Calculated properties

DFT-r2SCAN gives tetragonal Ga2NiCo [P4/mmm] a magnetic moment per atom of 0.22 μB per atom.